BiPb4Hf4Sr4As in P1
functional: AM05
formation enthalpy: -0.4 eV atom⁻¹

ordered Mg0.375Zn0.625S in Pm, neutral missing Zn atom (VZn) (site 5 of 5), 32-atom supercell, referenced to the pure elements
functional: DFT-r2SCAN
E_f: 4.6 eV

Ti2CSi(100) surface in Pmn21, d_slab = 7.5 Å
functional: DFT-PBE
work function φ: 3.7 eV

AgCd2CCl in Pm, Ni substituting for Ag, 1 in 6
functional: r2SCANh
calculated largest gap near EF: 1.062 eV
calculated HOMO-LUMO gap: 1.062 eV
total spin moment ms of the cell: 1 μ_B
maximum atom-resolved spin moment: 0.875 μ_B